Simulation summary

compound & case & functional & remark & result \\
\hline
amorphous HfO2 with 6.7 OH per nm² & reaction MoCl5 → MoCl4* + Cl* at a full inhibitor layer of acetylacetone (enol) (bound by Hacac + OH* → C5H7O2* + H2O; 3.3 per nm²), 1.19 nm² cell, gas at 10 Pa & transition-state theory on HSE06-D3(BJ)//r2SCAN+rVV10 & not checked against measurements; an electron may have moved between the precursor and the surface; from a constrained structure, not a true saddle; in the adsorbed product the ligand only bridges to the surface; its electronic state is in doubt; one patch of a glass that a learned potential made; the adsorbed precursor is ionized, so this holds only at about one per cell; the product can fall back, so it assumes a further step that takes 1 s; the top may be a constrained point on the way into the layer; the top of the way in, as none of the reaction's own was located; with estimated vibrations & log10(net TOF / s⁻¹) at 250 °C, without competing reactions -16.5; log10(net TOF / s⁻¹) at 400 °C, without competing reactions -16.0; log10(net TOF / s⁻¹) at 550 °C, without competing reactions -15.6 \\
bare W(110) & MoCl5 adsorbed on a full inhibitor layer of acetone (bound by acetone → C3H5O* + ½ H2; 4.7 per nm²), less one molecule per cell,, 1.48 nm² cell, gas at 10 Pa & transition-state theory on optB88-vdW//r2SCAN+rVV10 & not checked against measurements; the inhibitors move aside, over an unknown barrier; with estimated vibrations & log10 of the equilibrium fractional coverage by the intact molecule at 400 °C, ignoring reactions 0.0 \\
bare (100) face of TiN & reaction [C4H9S]* + Ru(EtCp)(NC4H4) → EtCp* + [C4H9S]Ru(NC4H4) (Ru(EtCp)(NC4H4) = (ethylcyclopentadienyl)(pyrrolyl)ruthenium) at a full inhibitor layer of butanethiol (bound by BuSH → C4H9S* + ½ H2; 5.6 per nm²), cell footprint 1.78 nm² & r2SCAN+rVV10 & not checked against measurements; from a constrained structure, not a true saddle; the reference layer relaxed to a lower form & energy of the transition state with respect to the separated reactants 8.05 eV \\
bare cubic-phase TaN(100) with a distortion & reaction RuCpEt(CO)2 → C9H9O2Ru* + H* (by C-H scission, with the H going to the surface's N; RuCpEt(CO)2 = dicarbonyl(cyclopentadienyl)(ethyl)ruthenium), cell footprint 1.54 nm² & RPBE//r2SCAN+rVV10 & r2SCAN+rVV10 missed its lab check on barriers; a structure isn't fully relaxed; its electronic state is in doubt; the ideal slab's distortion is peculiar to this cell & activation energy E$_{a}$ referenced to the adsorbed state 1.82 eV; energy of the transition state with respect to the separated reactants 1.29 eV \\
amorphous SiO$_{2}$ with 4.1 OH/nm² & reaction Ru(PhEt)(Et-chd) → Ru(PhEt)* + Et-chd (Ru(PhEt)(Et-chd) = (1-ethyl-1,4-cyclohexadiene)(ethylbenzene)ruthenium) at a full inhibitor layer of (dimethylamino)trimethylsilane (bound by SiMe3(NMe2) + H* → SiC3H9* + C2H7N; 2.8 per nm²), surface cell area 1.45 nm², p = 10 Pa & transition-state theory on r2SCAN+rVV10 & not checked against measurements; a higher saddle may lie on the way; from a constrained structure, not a true saddle; one patch of a glass that a learned potential made; the constraint may raise the top; the slab has a lower form; the true top may be higher; with estimated vibrations & log10 of the fraction of impinging molecules that react at 250 °C -38.3 \\
bare (0001) face of ruthenium & reaction C2H5S* → C2H5* + S* at a full inhibitor layer of diethyl disulfide (bound by Et2S2 → 2 C2H5S*; 2.5 per nm²), cell footprint 1.57 nm² & transition-state theory on rev-vdW-DF2//r2SCAN+rVV10 & r2SCAN+rVV10 missed its lab check on layers' densities and losses; the products may lie far above their lowest places; with estimated vibrations & common logarithm of the rate coefficient for the reverse process (per second) at 250 °C 8.5 \\
bare (111) face of copper & reaction C6H9* + H2 → BuCCH + H* at a full inhibitor layer of 1-hexyne (bound by BuCCH → C6H9* + ½ H2; 6.1 per nm²), surface cell area 1.48 nm², p = 10 Pa & transition-state theory on r2SCAN+rVV10 & this method missed its lab check on layers' densities and losses; a higher saddle may lie on the way; a lower path may exist & log10(net TOF / s⁻¹) at 150 °C, without competing reactions -11.9; log10(net TOF / s⁻¹) at 250 °C, without competing reactions -9.1; log10(net TOF / s⁻¹) at 350 °C, without competing reactions -7.1; log10(net TOF / s⁻¹) at 450 °C, without competing reactions -5.7 \\
amorphous Al2O3 with 7.2 OH per nm² & reaction O-H* + SiMe3(NMe2) → O-SiMe3* + HNMe2 (SiMe3(NMe2) = (dimethylamino)trimethylsilane), 1.11 nm² cell & r2SCAN+rVV10 & not checked against measurements; one patch of a glass that a learned potential made; the slab has a lower form & energy of the adsorbed products relative to the separated reactants -1.89 eV; gaseous product desorption energy 0.86 eV \\
bare Ta(110) & reaction MoF6 → MoF4* + F* + F* (in which further bonds part too), 1.23 nm² cell, gas at 10 Pa & transition-state theory on rev-vdW-DF2//r2SCAN+rVV10 & this method missed its lab check on sticking probabilities; a higher saddle may lie on the way; a lower path may exist; from a constrained structure, not a true saddle; its electronic state is in doubt; other bonds change too; the adsorbed molecule has a nearly broken bond; the path was followed in a higher electronic state; with estimated vibrations & log10(net TOF / s⁻¹) at 150 °C, without competing reactions 4.2; log10(net TOF / s⁻¹) at 250 °C, without competing reactions 4.2; log10(net TOF / s⁻¹) at 350 °C, without competing reactions 4.2; log10(net TOF / s⁻¹) at 450 °C, without competing reactions 4.1 \\
amorphous WO$_{3}$ slab with a surface OH density of 4.1 per nm², modeling the native oxide on tungsten & reaction O-[C6H11]* + HfCl4 → O-HfCl3* + [C6H11]Cl at a full inhibitor layer of 3-hexyne (bound by hexyne + H* → C6H11*; 2.7 per nm²), less one molecule per cell,, cell footprint 1.46 nm² & optB88-vdW//r2SCAN+rVV10 & not checked against measurements; from a constrained structure, not a true saddle; its electronic state is in doubt; one patch of a glass that a learned potential made; other bonds change too & energy of the transition state with respect to the separated reactants 1.67 eV; activation energy E$_{a}$ referenced to the adsorbed state 2.75 eV \\
a-MoO$_{3}$ surface (4.1 OH nm⁻²) representing the native oxide of molybdenum & reaction O-H* + Hf(NMe2)4 → O-Hf(NMe2)3* + HNMe2 (Hf(NMe2)4 = tetrakis(dimethylamido)hafnium) at a full inhibitor layer of 3-hexyne (bound by hexyne + H* → C6H11*; 2.7 per nm²), less one molecule per cell,, cell footprint 1.46 nm² & optB88-vdW//r2SCAN+rVV10 & not checked against measurements; a surface atom is drawn up, over an unknown barrier; from a constrained structure, not a true saddle; one patch of a glass that a learned potential made & energy of the transition state with respect to the separated reactants -1.51 eV \\
bare (111) face of iridium & bis(ethylcyclopentadienyl)ruthenium adsorbed on a full inhibitor layer of (dimethylamino)trimethylsilane (bound by SiMe3(NMe2) → SiC5H14N* + ½ H2; 1.9 per nm²), surface cell area 1.59 nm², p = 10 Pa & transition-state theory on optB88-vdW//r2SCAN+rVV10 & not checked against measurements; with estimated vibrations & log10 of the equilibrium fractional coverage by the intact molecule at 250 °C, ignoring reactions -5.3 \\
bare (111) face of rhodium & (dimethylamino)trimethylsilane adsorbed, cell footprint 0.99 nm² & optB88-vdW//r2SCAN+rVV10 & not checked against measurements; its electronic state is in doubt; r2SCAN+rVV10's magnetism here may be an artefact & adsorption energy for molecular (undissociated) adsorption, negative if favorable -1.26 eV \\